DFT results

Crystal  Space group  Case  Theory  Result
Ca2LaAl9  C2/m  -  optB88-vdW  near-Fermi-level density of states (DOS, window half-width ≈ 0.4 eV) 0.431 states/eV per atom
Ti3WAl2  P4/mmm  rhenium-on-tungsten substitution, 1 out of 4  optB88-vdW  near-Fermi-level density of states (DOS, window half-width ≈ 0.4 eV) 0.749 states/eV per atom
Nb3Au2  I4/mmm  copper-on-gold substitution, 1 out of 10  PBEsol  near-Fermi-level density of states (DOS, window half-width ≈ 0.4 eV) 0.644 states/eV per atom
Y2Ir3Ga  P63/mmc  -  HSE12s  near-Fermi-level density of states (DOS, window half-width ≈ 0.4 eV) 0.453 states/eV per atom
Mg6Ga5N  R-3c  neutral magnesium interstitial, 24-site supercell  HSE06  near-Fermi-level density of states (DOS, window half-width ≈ 0.4 eV) 0.267 states/eV per atom
CaCoTeO6  P312  neutral O vacancy, 27-atom cell  r2SCAN+rVV10  near-Fermi-level density of states (DOS, window half-width ≈ 0.4 eV) 0.276 states/eV per atom; spin polarization ratio near the Fermi energy -67.79 %; net μ_spin per cell 3 μ_B; maximum site-projected spin moment 1.701 μ_B
Sr4Cu4BiSb3  Imm2  -  PBEsol  near-Fermi-level density of states (DOS, window half-width ≈ 0.4 eV) 0.260 states/eV per atom; G_H 34.82 GPa; polycrystalline Young's modulus (Hill) 85.52 GPa; ω_max(Γ) of the simulation cell 199.6 cm-1; formation energy referenced to the P63/mmc phases of SrCuBi and SrCuSb 1.715 meV atom⁻¹; Poisson's ratio (Hill) 0.228
MnCoPtAl  F-43m  neutral missing aluminum atom, 32-site supercell  N12  near-Fermi-level density of states (DOS, window half-width ≈ 0.4 eV) 0.378 states/eV per atom; spin polarization ratio near the Fermi energy 50.24 %; net μ_spin per cell 37.04 μ_B; maximum site-projected spin moment 3.275 μ_B
HfZr11Al12  Imm2  -  PBEsol  near-Fermi-level density of states (DOS, window half-width ≈ 0.4 eV) 0.811 states/eV per atom
Ti2MoRu  P4/mmm  neutral carbon in an interstitial position, 32-site supercell  v2-sregTM  near-Fermi-level density of states (DOS, window half-width ≈ 0.4 eV) 0.764 states/eV per atom
NbS2  -  selenium-on-sulfur substitution in a sheet, 1 out of 24  PBEsol  near-Fermi-level density of states (DOS, window half-width ≈ 0.4 eV) 0.498 states/eV per atom
Sc4Sb2AsTe  P2/m  bismuth-on-arsenic substitution, 1 out of 4  r2SCAN+SOC  near-Fermi-level density of states (DOS, window half-width ≈ 0.4 eV) 0.345 states/eV per atom
PdCuZnAl  P4mm  neutral missing copper atom, 32-site supercell  r²SCAN  near-Fermi-level density of states (DOS, window half-width ≈ 0.4 eV) 0.270 states/eV per atom
TiTaNbRh  P4mm  -  MVS  near-Fermi-level density of states (DOS, window half-width ≈ 0.4 eV) 0.719 states/eV per atom
Y4SiSeS2  P2/m  -  HSE03  near-Fermi-level density of states (DOS, window half-width ≈ 0.4 eV) 0.296 states/eV per atom
HfTiAl2  P4/mmm  neutral titanium antisite on the hafnium site, 32-site supercell  HISS  near-Fermi-level density of states (DOS, window half-width ≈ 0.4 eV) 0.449 states/eV per atom